| formula | space group | theory | result | lab value |
|---|---|---|---|---|
| SrRe2P2 | I4/mmm, no. 139 | DFT-PBE | density 9.01 g/cm³; cohesive energy 5.34 eV/atom; states at Fermi level 0.74 per eV per atom | - |
| Nb3Mo3Ir2 | R32, no. 155 | DFT (r2SCAN) | density 12.21 g/cm³; energy above competing phases 32 meV/atom; cohesive energy 6.62 eV/atom; states at Fermi level 1.06 per eV per atom | - |
| magnesium silicofluoride | P312, no. 149 | DFT (r2SCAN) | density 3.26 g/cm³; energy above competing phases 16 meV/atom; cohesive energy 5.05 eV/atom | - |
| cesium thioantimonate(V) | R3c, no. 161 | DFT (r2SCAN) | density 3.59 g/cm³; energy above competing phases 30 meV/atom; cohesive energy 3.14 eV/atom | - |
| ZnInON | Pmn21, no. 31 | DFT (r2SCAN) | density 6.33 g/cm³; energy above competing phases 51 meV/atom; cohesive energy 3.69 eV/atom | - |
| LiTlO2 | P3m1, no. 156 | DFT (r2SCAN) | density 7.84 g/cm³; cohesive energy 3.58 eV/atom | - |
| U2TcN2 | I4/mmm, no. 139 | DFT (r2SCAN) | density 13.51 g/cm³; energy above competing phases 42 meV/atom; cohesive energy 6.52 eV/atom; states at Fermi level 0.93 per eV per atom | - |
| Sm2MgPt2 | P4/mbm | DFT (r2SCAN) | density 10.35 g/cm³; energy above competing phases 41 meV/atom; states at Fermi level 0.67 per eV per atom | - |
| KPbI3F2 | I4mm, no. 107 | DFT (r2SCAN) | density 4.80 g/cm³; energy above competing phases 17 meV/atom; cohesive energy 2.89 eV/atom | - |
| W2Te3S | Pm | r2SCAN+rVV10 | density 8.93 g/cm³; energy above competing phases 48 meV/atom; cohesive energy 4.83 eV/atom | - |
| SrTi(BO3)2 | R-3, no. 148 | DFT (r2SCAN) | density 3.73 g/cm³; energy above competing phases 8 meV/atom; cohesive energy 6.64 eV/atom | - |
| Cs2MnBr5 | P4/mmm | r2SCAN+U+rVV10 | density 4.03 g/cm³; energy above competing phases 36 meV/atom | - |
| antimony sulphoiodide | Pnma, no. 62 | DFT (r2SCAN) | density 4.47 g/cm³; energy above competing phases 20 meV/atom; cohesive energy 2.60 eV/atom | density 5.33 g/cm³ (308 K, X-ray) |
| caesium iodide | Fm-3m, no. 225 | r2SCAN+rVV10 | density 3.82 g/cm³; energy above competing phases 41 meV/atom; cohesive energy 2.88 eV/atom | CsI (Pm-3m): density 4.51 g/cm³ (298 K, unactivated), cohesive energy 2.68 eV per atom |
| Cs2KZrF6 | I4/mmm, no. 139 | DFT (r2SCAN) | density 4.16 g/cm³; energy above competing phases 60 meV/atom; cohesive energy 4.62 eV/atom | - |
| Na2NiPdF6 | Pc, no. 7 | r2SCAN+U | density 4.26 g/cm³; energy above competing phases 26 meV/atom | - |
| CaCuGa | Pnma, no. 62 | DFT (r2SCAN) | density 4.97 g/cm³; energy above competing phases -3 meV/atom; cohesive energy 3.32 eV/atom; states at Fermi level 0.41 per eV per atom | - |
| LaMn4Sb12 | Im-3, no. 204 | DFT (r2SCAN) | density 6.89 g/cm³; energy above competing phases 86 meV/atom; cohesive energy 3.00 eV/atom; states at Fermi level 0.40 per eV per atom | - |
| Cr2CCl2 | P-3m1, no. 164 | r2SCAN+U | density 3.99 g/cm³ | - |
| Rb2MgPdF6 | I4/mmm, no. 139 | r2SCAN+rVV10 | density 4.58 g/cm³; cohesive energy 4.15 eV/atom | - |
| LiBeN | I-4m2, no. 119 | DFT (r2SCAN) | density 2.07 g/cm³; energy above competing phases 484 meV/atom; cohesive energy 3.90 eV/atom | - |
| CsZnSb | P4/nmm, no. 129 | DFT (r2SCAN) | density 5.26 g/cm³; cohesive energy 2.02 eV/atom; states at Fermi level 0.148 per eV per atom | - |
| thallium tetrafluoroaluminate | I4/mcm, no. 140 | DFT (r2SCAN) | density 6.19 g/cm³; energy above competing phases -22 meV/atom; cohesive energy 4.79 eV/atom | TlAlF4 (phase not stated): density 6.1 g/cm³ |
| A-type lanthanum(III) oxide | - | DFT (r2SCAN) | density 6.59 g/cm³; cohesive energy 6.95 eV/atom | density 6500 kg/m³, cohesive energy 7.04 eV per atom |